* RhSb3Se3S5 (Cm, No. 8): HSE06+D3(BJ) density of states within about 0.4 eV of the Fermi level 0.309 states/eV per atom
* Hf2Zn2Ga(110) surface (Cmmm, No. 65), 12.0 Å thin film: r²SCAN mean distance to the nearest neighbour 2.650 Å, distance between the film's outermost nuclei 10.63 Å, shortest distance between two atoms 2.428 Å